a Ge dangling bond with mixed back-bonding (two Si, one Ge) near SiO₂-covered relaxed Si₀.₂₅Ge₀.₇₅(001) (0.9 Å into the Si0.25Ge0.75 from interface 1, total charge 0, reaction: Ge• + H2O → Ge-OH + H) was studied in DFT-HSE06 (remark: one path at one site in one model; the released atom ends up bonded, not free; not checked against measurements), where its energy of the initial state relative to the neutral dangling bond alone and H2O in the gas equals -0.01 eV and its energy of the transition state relative to the neutral dangling bond alone and H2O in the gas equals 1.09 eV.

Within LC-ωPBE, a Si dangling bond bonded to two C atoms and one N atom near the interface between nitrided SiO₂ and 4H-SiC(11-20) (0.6 Å into the 4H-SiC from interface 1, total charge 0, reaction: Si• + H2O → Si-OH + H) (remark: one path at one site in one model; the bonds that change differ from those named; the reactants have a lower arrangement; not checked against measurements) is found to have an energy of the initial state relative to the neutral dangling bond alone and H2O in the gas of 0.17 eV.